AgIn [#166] by PET-MAD-S 1.6 (machine-learned potential) => volume 20.6 Å³ per atom
CaZrO2I2 [#99], pressurized to 0.5 GPa by MACE-MPA-0+D3(BJ) (machine-learned potential) => volume 21.7 Å³ per atom